Ni$_2$Si (Pnma, no. 62), boron trapped by the silicon vacancy by r²SCAN+rVV10 on rescaled r²SCAN geometries (remark: not checked against measurements) → log10 of the vacancies per host atom needed to trap half of the B (100 °C) -42.7, log10 of the vacancies per host atom needed to trap half of the B (400 °C) -23.9, log10 of the vacancies per host atom needed to trap half of the B (800 °C) -15.3